Simulation summary

cubic YNaRbCsCl$_{6}$ in F$\bar{4}$3m, (001) biaxial strain, ε$_{∥}$ = -2.4%, ε$_{⊥}$ = 0
functional: hybrid DFT (HSE06)
theoretical band gap: 6.51 eV

CsRbNaAs in P63mc
functional: DFT (LDA)
remark: doubtful: the gap is so narrow that the bands may be crossed or inverted
theoretical band gap: 0.09 eV